Simulation summary

LDA run on NbMo4Si in Amm2 finished: density of states within about 0.2 eV of the Fermi energy = 0.831 states/eV per atom
WC run on Cs3Au2I in Immm finished: calculated direct band gap = 2.908 eV